r2SCAN-D4//ωB97X-D3(BJ) gives the gas-phase ion-pair formation e⁻ + AlOBr → AlBr⁺ + O⁻ + e⁻ (remark: not checked against measurements) a thermochemical threshold energy at 0 K of 11.89 eV.
B2GP-PLYP-D3(BJ)//ωB97X-D3(BJ) gives the gas-phase ion-pair formation e⁻ + SiMe2(nPr) → SiMe(nPr)⁺ + CH3⁻ + e⁻ (remark: not checked against measurements) a thermochemical threshold energy at 0 K of 10.11 eV.
CCSD(T)//ωB97X-D3(BJ) predicts that the gas-phase dissociative electron attachment e⁻ + Si(allyl)F3 → Si(allyl)F2⁻ (rearranged) + F (remark: not checked against measurements) has a thermochemical threshold energy at 0 K of 5.22 eV.
CCSD(T)//ωB97X-D3(BJ) predicts that the gas-phase dissociative ionization e⁻ + SiH3(OSiMe3) → SiH2(OSiMe3)⁺ + H + 2 e⁻ (remark: not checked against measurements) has a thermochemical threshold energy at 0 K of 10.63 eV.
ωB97M-V//ωB97X-D3(BJ) gives the electron-induced ion-pair dissociation of gaseous MnBr(CO)$_4$ into CO⁺ and MnBr(CO)$_3$⁻ (remark: not checked against measurements; the double hybrid and the other functionals disagree) a thermochemical threshold energy at 0 K of 13.21 eV.
B2GP-PLYP-D3(BJ)//ωB97X-D3(BJ) gives the gas-phase dissociative ionization e⁻ + BCl2(acac) → BCl2⁺ + acac + 2 e⁻ (acac: acetylacetonato) (remark: not checked against measurements) a thermochemical threshold energy at 0 K of 13.08 eV.
B2GP-PLYP-D3(BJ)//ωB97X-D3(BJ) gives gas-phase negative ion formation via e⁻ + SiOCl → SiCl⁻ + O (remark: not checked against measurements) a thermochemical threshold energy at 0 K of 4.44 eV.
PBE0-D3(BJ)//ωB97X-D3(BJ) gives dissociative ionization of gaseous Sb(CF$_3$) by electron impact yielding Sb⁺ + CF$_3$ + 2 e⁻ (remark: not checked against measurements; an atom's spin-orbit lowering may be too small) a thermochemical threshold energy at 0 K of 10.73 eV.
r2SCAN-D4//ωB97X-D3(BJ) gives I⁺ fragment ion production via e⁻ + CHClI$_2$ → CHClI + I⁺ + 2e⁻ in the gas phase a thermochemical threshold energy at 0 K of 12.08 eV.
PBE0-D3(BJ)//ωB97X-D3(BJ) predicts that the dipolar dissociation (DD) channel e⁻ + RuCl3Br → Br⁻ + [RuCl3]⁺ + e⁻ (gas phase) (remark: not checked against measurements; a ground state's spin is unsure) has a thermochemical threshold energy at 0 K of 8.20 eV.
r2SCAN-D4//ωB97X-D3(BJ) predicts that the dissociative attachment process e + GeF$_2$Br$_2$ → Br⁻ + GeF$_2$Br in the gas phase (remark: not checked against measurements) has a thermochemical threshold energy at 0 K of -0.09 eV.
B2GP-PLYP-D3(BJ)//ωB97X-D3(BJ) gives the gas-phase dissociative ionization e⁻ + Co(CO)2(NO)(NCMe) → Co(CO)2(NCMe) + NO⁺ + 2 e⁻ (NCMe: acetonitrile) (remark: not checked against measurements; spin-contaminated) a thermochemical threshold energy at 0 K of 11.32 eV.
B2GP-PLYP-D3(BJ)//ωB97X-D3(BJ) predicts that the gas-phase ion-pair formation e⁻ + AlHEt → AlH⁻ + C2H5⁺ + e⁻ (remark: not checked against measurements) has a thermochemical threshold energy at 0 K of 9.69 eV.
ωB97M-V//ωB97X-D3(BJ) predicts that ion-pair production in the gas phase (e + IrO$_2$H → IrO$_2$⁺ + H⁻ + e) (remark: not checked against measurements) has a thermochemical threshold energy at 0 K of 13.28 eV.
ωB97M-V//ωB97X-D3(BJ) predicts that the gas-phase dissociative electron attachment e⁻ + Ta(O)H(OiPr)2 → Ta(O)H(OiPr)⁻ + OiPr (remark: not checked against measurements) has a thermochemical threshold energy at 0 K of 4.38 eV.
ωB97M-V//ωB97X-D3(BJ) gives Nb⁻ formation from gaseous Nb(NH$_2$) by electron attachment with loss of neutral NH$_2$ (remark: not checked against measurements; an atom's spin-orbit lowering may be too small) a thermochemical threshold energy at 0 K of 3.13 eV.
ωB97M-V//ωB97X-D3(BJ) predicts that dissociative electron ionisation of an isolated SiHI$_2$ molecule into SiHI⁺, atomic iodine and 2 outgoing electrons (remark: not checked against measurements) has a thermochemical threshold energy at 0 K of 10.53 eV.
CCSD(T)//ωB97X-D3(BJ) predicts that the gas-phase dissociative ionization e⁻ + BMe(NMe2) → BMe + NMe2⁺ + 2 e⁻ (remark: not checked against measurements; a ground state's spin is unsure; the ion is taken intact, though it has a lower isomer) has a thermochemical threshold energy at 0 K of 12.99 eV.
B2GP-PLYP-D3(BJ)//ωB97X-D3(BJ) gives OH⁻ formation from P(OH)$_2$ by gas-phase DEA with loss of neutral P(OH) (remark: not checked against measurements) a thermochemical threshold energy at 0 K of 2.27 eV.
B2GP-PLYP-D3(BJ)//ωB97X-D3(BJ) predicts that the gas-phase dissociative electron attachment e⁻ + LaCl2(NEtMe) → LaCl(NEtMe) + Cl⁻ (remark: not checked against measurements) has a thermochemical threshold energy at 0 K of 1.90 eV.
ωB97M-V//ωB97X-D3(BJ) predicts that I⁺ fragment ion production via e⁻ + BCl$_2$I → BCl$_2$ + I⁺ + 2e⁻ in the gas phase (remark: not checked against measurements) has a thermochemical threshold energy at 0 K of 13.74 eV.
ωB97M-V//ωB97X-D3(BJ) predicts that the gas-phase ion-pair formation e⁻ + AlH2(NEtMe) → AlH(NEtMe)⁺ + H⁻ + e⁻ (remark: not checked against measurements) has a thermochemical threshold energy at 0 K of 9.04 eV.
B2GP-PLYP-D3(BJ)//ωB97X-D3(BJ) gives the gas-phase dissociative electron attachment e⁻ + WF5(OEt) → WF5⁻ + OEt (remark: not checked against measurements; a structure keeps a stray imaginary mode) a thermochemical threshold energy at 0 K of 1.83 eV.
PBE0-D3(BJ)//ωB97X-D3(BJ) gives the gas-phase dissociative ionization e⁻ + Au(OH) → Au⁺ + OH + 2 e⁻ (remark: not checked against measurements) a thermochemical threshold energy at 0 K of 11.52 eV.